Calculated properties

HSE06 gives a V_Si defect in the near-interface region of SiO2-on-Si0.75Ge0.25(110) with Si0.75Ge0.25 pseudomorphically strained to Si (8.7 Å into Si0.75Ge0.25 from interface 1, local environment 3 Ge + 1 Si) (remark: one site in one model; this method missed its lab check) a vertical transition level relative to the valence band maximum of Si0.75Ge0.25, q = -1 → -2 of 1.03 eV, an energy gained by relaxing the defect in charge state -2 from the geometry of charge state -1 of 0.17 eV, a vertical transition level relative to the valence band maximum of Si0.75Ge0.25, q = -2 → -1 of 0.63 eV, an energy gained by relaxing the defect in charge state -1 from the geometry of charge state -2 of 0.23 eV and a total mass-weighted displacement, -1/-2 of 6.8 amu^½ Å.
HSE06 gives a Ge vacancy near the interface of HfO2/SiO2 on Si0.75Ge0.25(001) strained to Si (7.3 Å into the Si0.75Ge0.25 from interface 4, the lower (001) face of Si0.75Ge0.25 against SiO2, at a site bonded to 1 Ge + 3 Si) (remark: one site in one model; the defect moves or rebonds away from this site; not converged with the cell's size; this method missed its lab check) a vertical transition level relative to the valence band maximum of Si0.75Ge0.25, q = 0 → -1 of 0.43 eV, an energy gained by relaxing the defect in charge state -1 from the geometry of charge state 0 of 0.15 eV, a vertical transition level relative to the valence band maximum of Si0.75Ge0.25, q = -1 → 0 of 0.17 eV, an energy gained by relaxing the defect in charge state 0 from the geometry of charge state -1 of 0.11 eV and a total mass-weighted displacement, 0/-1 of 2.5 amu^½ Å.
HSE06 predicts that a Si vacancy near the pseudomorphic Si/Si0.75Ge0.25(001) interface (2.1 Å deep in Si0.75Ge0.25, measured from interface 1, 4-fold coordinated by Si) (remark: one site in one model; a nearby site is lower; a lower state of another sort isn't counted; this method missed its lab check) has a vertical transition level relative to the valence band maximum of Si0.75Ge0.25, q = +1 → 0 of 0.14 eV, an energy gained by relaxing the defect in charge state 0 from the geometry of charge state +1 of 0.11 eV, a vertical transition level relative to the valence band maximum of Si0.75Ge0.25, q = 0 → +1 of -0.27 eV, an energy gained by relaxing the defect in charge state +1 from the geometry of charge state 0 of 0.30 eV and a total mass-weighted displacement, +1/0 of 5.4 amu^½ Å.